Calculated properties

Q: What does LAK ΔSCF on r²SCAN geometries give for a hydroxyl's O at interstitial H (charge +1) in amorphous InGaZnO4 of low density (4.75 g/cm³) (remark: a learned potential made the glass; without the cell's charged background, about 0.2 eV higher per unit of positive charge; some sites aren't minima in HSE06; some sites include a lasting rearrangement of the glass)?
A: The average O 1s chemical shift from the mean oxygen binding energy in the defect-free film (32 sites) is 1.83 eV, the O 1s core-level binding energy shift relative to the O average in the defect-free film (minimum over 32 sites) is 1.04 eV, the O 1s BE shift vs. the defect-free film's O mean (highest of 32 sites) is 2.44 eV, the O 1s core-level binding energy shift relative to the O average in the defect-free film, averaged over the 4 sites bonded to 1 Ga and 1 Zn is 1.82 eV, the O 1s core-level shift (CLS) averaged over the 4 sites with 2 In as bonded neighbours and referenced to the mean O binding energy in the defect-free film is 1.72 eV and the O 1s core-level binding energy shift relative to the O average in the defect-free film, averaged over the 3 sites bonded to 2 In and 1 Ga is 1.74 eV.